DFT results

According to r²SCAN, the (10-11) facet of platinum palladium germanide PtPd2Ge4 in R-3m (13.5 Å film) has a surface formation energy of 0.81 J m-2. At the rMS-RPBEl level, Sn2SbSe4(100) surface in Fdd2 (10.4 Å film) (remark: doubtful: it includes the strain energy of another functional's geometry) shows a surface formation energy of 0.16 J m-2. According to r²SCAN, the (11-20) facet of Pt-Ni-Sn compound Pt2Ni3Sn4 in P3m1 (8.3 Å film) has a surface formation energy of 1.20 J m-2. According to GGA-PBEsol, the (10-10) facet of zirconium rhodium arsenide ZrRhAs in P-62m (17.2 Å film) (remark: doubtful: the cell's symmetry or starting geometry may have kept it from a lower structure) has a surface formation energy of 2.17 J m-2. At the HSE level, the (11-20) facet of Co-Pd-Ni compound CoPd4Ni3 in P3m1 (5.3 Å film) (remark: doubtful: it includes the strain energy of another functional's geometry) shows a surface formation energy of 1.40 J m-2. According to r²SCAN, the (101) facet of W-Co-Al compound WCo3Al2 in P4/mmm (10.5 Å film) (remark: doubtful: the cells may be in different spin or electronic states, so their differences needn't come from the stated change) has a surface formation energy of 2.84 J m-2. According to DFT-LDA, chalcopyrite ZnSiSb2(110) surface (12.8 Å film) (remark: doubtful: it includes the strain energy of another functional's geometry) has a surface formation energy of 0.73 J m-2. According to HSE, body-centered cubic vanadium metal(0001) surface (10.6 Å film) (remark: doubtful: it includes the strain energy of another functional's geometry) has a surface formation energy of 2.82 J m-2. Measurements on V (bcc, Im-3m) find a mean surface energy of 2.5 J/m². At the MACE-MPA-0 (machine-learned potential) level, molybdenum digermanide(0001) surface in P6222 (11.2 Å film) shows a surface formation energy of 1.11 J m-2. According to r2SCAN+D3(BJ), the (100) surface of V3C in Pmmn (4.1 Å film) has a surface formation energy of 3.04 J m-2. At the PBEsol+D3 level, Cd5SeTe4(100) surface in I-4m2 (6.8 Å film) (remark: doubtful: it includes the strain energy of another functional's geometry) shows a surface formation energy of 0.45 J m-2. At the PET-OMAD-S (machine-learned potential) level, the (11-20) facet of barium gold silicide BaAu3Si in R3m (13.5 Å film) (remark: doubtful: the cells may differ in a second way, such as a distortion that only some of them made, so their differences needn't come from the stated change) shows a surface formation energy of 0.75 J m-2. According to r2SCAN+SOC, the (11-20) surface of HgGeS in P3m1 (8.9 Å film) (remark: doubtful: it includes the strain energy of another functional's geometry) has a surface formation energy of 0.19 J m-2. At the r²SCAN level, the (100) facet of Sc-Pt-Zn compound Sc2Pt5Zn in Pbam (13.9 Å film) shows a surface formation energy of 2.06 J m-2. At the SCAN level, TiSi2-type Al2Ru(100) surface (3.5 Å film) (remark: doubtful: it includes the strain energy of another functional's geometry) shows a surface formation energy of 2.38 J m-2. At the GGA-PBEsol level, the (010) surface of NbPtGe in Pnma (7.9 Å film) shows a surface formation energy of 2.21 J m-2. At the AM05 level, the (100) facet of barium gold germanide BaAu3Ge in I4mm (4.7 Å film) (remark: doubtful: it includes the strain energy of another functional's geometry) shows a surface formation energy of 0.88 J m-2. At the TM level, the (001) facet of Mo-Pd compound MoPd12 in Im-3 (11.0 Å film) (remark: doubtful: it includes the strain energy of another functional's geometry) shows a surface formation energy of 2.20 J m-2. According to HISS+SOC, the (100) surface of HfPd2Cu in I4/mmm (7.9 Å film) (remark: doubtful: it includes the strain energy of another functional's geometry) has a surface formation energy of 2.04 J m-2. According to HSE, the (010) surface of CaSn2S5 in P-1 (12.8 Å film) has a surface formation energy of 0.37 J m-2. At the TM level, the (11-20) facet of La-Y-Bi compound LaYBi2 in R-3m (4.5 Å film) (remark: doubtful: it includes the strain energy of another functional's geometry) shows a surface formation energy of 0.90 J m-2. According to HSE12s, the (100) facet of Co-Ni-Cu compound Co2NiCu in I-4m2 (3.5 Å film) (remark: doubtful: it includes the strain energy of another functional's geometry) has a surface formation energy of 1.60 J m-2. According to HSE03, the (001) facet of Ta-Sn compound TaSn in P213 (13.5 Å film) (remark: doubtful: it includes the strain energy of another functional's geometry) has a surface formation energy of 1.48 J m-2. According to MACE-MPA-0+D3(BJ) (machine-learned potential), the (001) surface of B-Ta2O5 in C2/c (8.0 Å film) has a surface formation energy of 1.58 J m-2. According to BEEF-vdW, CrLiGe2O6(001) surface in C2/c (10.2 Å film) (remark: doubtful: it includes the strain energy of another functional's geometry) has a surface formation energy of 1.11 J m-2. At the r²SCAN level, the (110) facet of Ru-Cu-Zn compound RuCuZn2 in Fm-3m (8.3 Å film) shows a surface formation energy of 1.61 J m-2. According to DFT-LDA, Rb2TeSe2(110) surface in Cmc21 (19.0 Å film) (remark: doubtful: it includes the strain energy of another functional's geometry) has a surface formation energy of 0.32 J m-2. According to PET-OMat-S (machine-learned potential), the (10-10) facet of lithium gold hydride LiAuH2 in R-3m (9.1 Å film) has a surface formation energy of 0.44 J m-2. At the HSE level, the (11-20) facet of Ba-Cu compound BaCu in R-3m (4.4 Å film) (remark: doubtful: it includes the strain energy of another functional's geometry) shows a surface formation energy of 0.48 J m-2. At the HSE level, the (100) facet of tungsten silicide WSi in P4/nmm (11.0 Å film) (remark: doubtful: it includes the strain energy of another functional's geometry) shows a surface formation energy of 3.41 J m-2. At the MACE-MPA-0 (machine-learned potential) level, the (111) facet of Ca-Tl compound CaTl3 in Pm-3m (11.0 Å film) shows a surface formation energy of 0.36 J m-2. According to GGA-PBEsol, the (11-20) facet of Pt-Cu-In compound Pt2CuIn4 in R-3m (8.6 Å film) has a surface formation energy of 0.98 J m-2.